Computed values

compound, symmetry, case, method, remark, volume per atom [A^3/atom]
tetragonal AgAlGeO4, I-4, "biaxial ε∥ = +1.2%, (001) plane", CHGNet 0.3.0 (machine-learned potential), -, 15
monoclinic CsTaSb2O8, C2/m, -, DFT-LDA, -, 18
tetragonal Pt9AlSn2, P4/mmm, -, GGA-PBEsol, -, 16
tetragonal VAu, P4/mmm, -3% axial strain in the [001] direction, OFR2, -, 15
stannite-type Cu2CdGeTe4, -, -, GGA-PBEsol, -, 28
orthorhombic Cr2PdB2, Immm, -, GGA-PBEsol, not the ground state; doubtful, 10
rhombohedral YNiCuZn, R3m, -1% axial strain in the [11-20] direction, r²SCAN, -, 17
monoclinic ordered TaSe0.25S2.75, Pm, "biaxial ε∥ = +1%, (010) plane", rev-vdW-DF2, -, 19
In6GaAs7, R3, -, r²SCAN, -, 28
Zn4STe3, P-43m, -, PET-OMat-S (machine-learned potential), -, 27
MgZn3S4, P3m1, -, vdW-DF-cx, -, 21
tetragonal Ti4CoCu8Al3, P4/mmm, -, PET-OMat-S (machine-learned potential), -, 14